DFT results

Formula; Space group; Case; Method; Remark; Result
wurtzite ZnO; P63mc; F(O)-V(Zn) pair, charge 0, spin 1/2, about C1 symmetry, nucleus: Zn with 4 O at 1.94 to 2.00 Å, 2.0 Å from the atom with the most spin, the higher in isotropic coupling's size of 2 such; DD-PBE0 on HSE06 geometries; -; "quadrupole coupling constant of ⁶⁷Zn 16.3 MHz; Voronoi spin population of the atom 0.006 electrons"
monoclinic InGaZnO4; P2/m; Si(Ga)-Zn(Ga) pair, Ga and Zn ordered in rows, charge +1, spin 1/2, about C1 symmetry, nucleus: Zn with 5 O at 1.95 to 2.17 Å, part of the defect, 2.15 Å from the atom with the most spin; PBEsol on HSE06 geometries; the sign means little, as η is near 1; quadrupole coupling constant of ⁶⁷Zn 13.4 MHz